Computed values

According to HSE06 ΔSCF on r2SCAN+rVV10 geometries, an F atom (bonded to Si) of intact adsorbed SiF4 on clean amorphous InGaZnO4 (adsorbed at an areal density of 0.86/nm²) (remark: not checked against measurements; one small patch, and a learned potential made the glass) has a core-level F 1s binding-energy shift (relative to F bonded to Si in gaseous SiF4) of -3.63 eV.

At the r2SCAN+rVV10 level, CO on alpha-cristobalite SiO2(101) bearing 4.9 surface Si-CH3 groups per nm² (molecular adsorption, coverage 0.61 nm⁻²) (remark: at best metastable, as a reacted form is lower in r2SCAN+rVV10) shows a deformation energy of the surface of 0.00 eV, a deformation energy of the adsorbate of 0.00 eV, an interaction energy of the deformed adsorbate and surface of -0.12 eV, a nonlocal dispersion term of the adsorption energy of -0.09 eV, a zero-point energy change on adsorption of 0.02 eV and a highest harmonic wavenumber of the adsorbate of 2190 cm-1.